Simulation summary

Compound  Symmetry  System  Functional  Remark  Result
ordered ZnSn0.5Si0.5N2  I-4  Bi-on-Sn substitution (BiSn), 1 in every 5 substituted  TASK  -  total spin magnetic moment of the cell 1 μB; maximum site-projected spin moment 0.103 μB
Ruddlesden-Popper strontium orthotitanate  I4/mmm  Y-on-Sr substitution (YSr), 1 in every 10 substituted  GGA-PBEsol  doubtful  total spin magnetic moment of the cell 0.111 μB; maximum site-projected spin moment 0.016 μB
BaMnS2O8  P321  neutral O monovacancy (VO) (3-fold site), periodic cell with 36 atoms  r²SCAN+rVV10  -  total spin magnetic moment of the cell 15 μB; maximum site-projected spin moment 4.392 μB
MgCd2Te3  P21  neutral Cd monovacancy (VCd) (site 1 of 2), periodic cell with 24 atoms  GGA-PBEsol  doubtful: the moment doesn't fit the electron count, so bands are partly filled on this k-mesh  total spin magnetic moment of the cell 0.549 μB; maximum site-projected spin moment 0.102 μB
FrAg3S2  P-3m1  Cl-on-S substitution (ClS), 1 in every 12 substituted  r²SCAN  -  total spin magnetic moment of the cell 1 μB; maximum site-projected spin moment 0.163 μB
VPt2S6  P-3m1  Cr-on-vanadium substitution (Cr_V), 1 in every 4 substituted  HSE  -  total spin magnetic moment of the cell 5.267 μB; maximum site-projected spin moment 3.077 μB; electronic density of states near the Fermi level (within about 0.4 eV) 0.115 states/eV per atom; near-E_F spin polarization 32.65 %
PbSnSe2  -  neutral Pb-on-Se antisite (PbSe) (next to 3 Pb) in a sheet, periodic cell with 36 atoms  rVV10  doubtful  total spin magnetic moment of the cell 0.283 μB; maximum site-projected spin moment 0.017 μB
c-boron nitride  -  Pb-on-B substitution (PbB), 1 in every 27 substituted  LDA  doubtful  total spin magnetic moment of the cell 0.438 μB; maximum site-projected spin moment 0.071 μB
In2GaAl4P7  Imm2  neutral Ga-on-P antisite (GaP) (next to 4 Al), periodic cell with 28 atoms  GGA-PBEsol  doubtful: the moment doesn't fit the electron count, so bands are partly filled on this k-mesh  total spin magnetic moment of the cell 1.074 μB; maximum site-projected spin moment 0.167 μB
Y3AlO6  R-3  neutral Y interstitial, 40-atom cell  LDA  -  total spin magnetic moment of the cell 1 μB; maximum site-projected spin moment 0.150 μB
MgBi2O6  P42/mnm  Li-on-Bi substitution (LiBi), 1 in every 8 substituted  GGA-PBEsol  doubtful: the cell isn't fully relaxed  total spin magnetic moment of the cell 0.000 μB; maximum site-projected spin moment 0.003 μB
ordered In0.75Ga0.25Te0.5Se0.5  P3m1  Bi-on-Se substitution (BiSe) (site 4 of 4), 1 in every 12 substituted  rVV10  doubtful  total spin magnetic moment of the cell 0.326 μB; maximum site-projected spin moment 0.039 μB
bismuth tantalate (BiTaO4)  Pnc2  Sn-on-Bi substitution (SnBi), 1 in every 4 substituted  GGA-PBEsol  -  total spin magnetic moment of the cell 1 μB; maximum site-projected spin moment 0.197 μB
Sc5Cu5O13  P1  Zn-on-Cu substitution (ZnCu) (site 5 of 5), 1 in every 10 substituted  r²SCAN  -  total spin magnetic moment of the cell 5 μB; maximum site-projected spin moment 0.621 μB
barium nickelate (BaNiO3)  P63mc  Hf-on-Ba substitution (HfBa), 1 in every 6 substituted  BLYP  -  total spin magnetic moment of the cell 3.999 μB; maximum site-projected spin moment 0.820 μB
MgTaRuIr  F-43m  neutral Ta-on-Ru antisite, 32-atom cell  r²SCAN  doubtful: the moment doesn't fit the electron count, so bands are partly filled on this k-mesh  total spin magnetic moment of the cell 2.359 μB; maximum site-projected spin moment 1.087 μB